Compound; Space group; Functional; Result
Zn4TeSe3; Pm-3m; r²SCAN; "density 6.484 g/cm³; mean distance to the nearest neighbour 2.716 Å; lattice constant a 5.433 Å; mean distance from the Zn site to its 6 nearest neighbours 2.716 Å"
Bi5SbWO12; P1; r²SCAN; "density 8.691 g/cm³; mean distance to the nearest neighbour 2.035 Å; lattice constant a 6.750 Å; lattice constant b 6.765 Å; lattice constant c 6.880 Å; mean distance from Bi to its 7 nearest neighbours 2.521 Å"